Computed values

formula & case & functional & remark & electron affinity (EA) [eV] \\
\hline
PdPtSe$_2$S$_2$ & sheet & SCAN & - & 4.05 \\
ordered Hf$_{0.75}$Ti$_{0.25}$S$_2$ & sheet, with the lattice vectors of Hf$_3$TiSe$_8$ & DFT-PBEsol & - & 5.60 \\
ordered InSe$_{0.5}$S$_{0.5}$ & sheet & MS2 & doubtful & 4.19 \\
Li$_4$OI$_2$ & sheet, under an in-plane biaxial strain of +2.25% & DFT-PBEsol & - & 1.66 \\
WMoTe4 & sheet & DFT-HSE06 & - & 3.47 \\
CdAs$_2$SnS$_6$ & sheet, with the lattice vectors of CdP$_2$SnS$_6$ & optB88-vdW & - & 4.96 \\
MoS$_3$ & sheet, under an in-plane biaxial strain of -0.5% & DFT-PBEsol & doubtful: the cell may not be fully relaxed & 5.54 \\
CdHgBr4 & sheet, +0.8% uniaxial strain in its plane, at right angles to a shortest lattice vector & PBE+D3(BJ) & - & 4.93 \\
WSTe & sheet & DFT-HSE06 & doubtful & 2.93 \\
AuHO$_2$ & sheet, +1.5% uniaxial strain along the shortest lattice vector & DFT (LDA) & doubtful & 5.03 \\
GeSnS4 & sheet & DFT-PBE & - & 5.46 \\
CrCl$_3$ & sheet & DFT-r2SCAN & - & 4.93 \\
BiSbSe3 & sheet & HSEsol & - & 5.09 \\
V$_2$MoReSeS$_7$ & sheet & DFT-r2SCAN & doubtful & 5.14 \\
ScSbSe$_2$Te & sheet, under an in-plane biaxial strain of +2% & rSCAN & doubtful & 5.14 \\
ordered ZrSe$_{1.5}$S$_{0.5}$ & sheet & DFT-PBEsol & - & 5.29 \\
AsP & sheet, under an in-plane biaxial strain of +1.5% & DFT-PBEsol & - & 3.92 \\
ordered In$_{0.5}$Ga$_{0.5}$Se & sheet & DFT-PBEsol & - & 4.14 \\
InNbS$_4$ & sheet & DFT-PBE & - & 5.92 \\
BAs & sheet & DFT-PBEsol & - & 4.22 \\
CdSe & sheet & DFT-PBE & - & 4.63 \\
Ge4SSeTe2 & sheet, +3.2% biaxial strain in its plane & HSE06@PBE & - & 3.68 \\
TlI & sheet, under an in-plane biaxial strain of +1.5% & PBE0@PBE & - & 1.96 \\
ordered PtS$_{0.5}$Se$_{1.5}$ & sheet, under an in-plane biaxial strain of -2% & DFT-PBEsol & doubtful & 4.17 \\